Computed values

With r2SCAN+rVV10, we obtain for TlCaBr3 (Cmcm) an electrons per atom (filled shells, Tl 6s) of 2.0, a band centre from the valence band top (filled shells, Tl 6s) of -3.19 eV, an electrons per atom (filled shells, Tl 6p) of 0.8, an electrons per atom (filled shells, Br 4p) of 5.6 and a band centre from the valence band top (filled shells, Br 4p) of -1.50 eV. Calculations on Li6Bi2O7 (lithium bismuth oxide) (P21/c, monoclinic) with r2SCAN meta-GGA yield an electrons per atom (filled shells, Bi 6s) of 1.4, a band centre from the Fermi level (filled shells, Bi 6s) of -9.34 eV, an electrons per atom (filled shells, Bi 6p) of 1.3, a band centre from the Fermi level (filled shells, Bi 6p) of -5.41 eV, an electrons per atom (filled shells, O 2p) of 5.2 and a band centre from the Fermi level (filled shells, O 2p) of -3.58 eV. Calculations on Sr2YZrAs4 (strontium yttrium zirconium arsenide) (P2/m, monoclinic) with r2SCAN+rVV10 yield an electrons per atom (filled shells, Y 4d) of 2.0, an electrons per atom (filled shells, Zr 4d) of 2.7, an electrons per atom (filled shells, As 4s) of 1.7, a band centre from the Fermi level (filled shells, As 4s) of -9.68 eV, an electrons per atom (filled shells, As 4p) of 4.2 and a band centre from the Fermi level (filled shells, As 4p) of -1.56 eV. With r2SCAN+rVV10, we obtain for NaAgCl5 (C2/c) an electrons per atom (filled shells, Ag 4d) of 9.5, a band centre from the Fermi level (filled shells, Ag 4d) of -3.70 eV, an electrons per atom (filled shells, Cl 3p) of 5.3 and a band centre from the Fermi level (filled shells, Cl 3p) of -2.74 eV. Calculations on SrPdPt2Ge2 (strontium palladium platinum germanide) (P-3m1, trigonal) with r2SCAN meta-GGA yield an electrons per atom (filled shells, Ge 4p) of 3.0 and a band centre from the Fermi level (filled shells, Ge 4p) of -3.77 eV. Calculations on CaHf(PO4)2 (Pnma, orthorhombic) with r2SCAN meta-GGA yield an electrons per atom (filled shells, Hf 5d) of 1.7, a band centre from the valence band top (filled shells, Hf 5d) of -3.95 eV, an electrons per atom (filled shells, P 3p) of 1.0, a band centre from the valence band top (filled shells, P 3p) of -4.98 eV, an electrons per atom (filled shells, O 2p) of 5.0 and a band centre from the valence band top (filled shells, O 2p) of -2.67 eV. With r2SCAN+rVV10, we obtain for Bi3AsS6 (Cmc21, orthorhombic) an electrons per atom (filled shells, S 3p) of 4.6 and a band centre from the valence band top (filled shells, S 3p) of -2.34 eV. Calculations on Sr2Rh3Sn5 intermetallic (Ibam, orthorhombic) with r2SCAN meta-GGA yield an electrons per atom (filled shells, Rh 4d) of 8.6, a band centre from the Fermi level (filled shells, Rh 4d) of -2.37 eV, an electrons per atom (filled shells, Sn 5s) of 1.5, a band centre from the Fermi level (filled shells, Sn 5s) of -7.59 eV, an electrons per atom (filled shells, Sn 5p) of 2.8 and a band centre from the Fermi level (filled shells, Sn 5p) of -2.94 eV.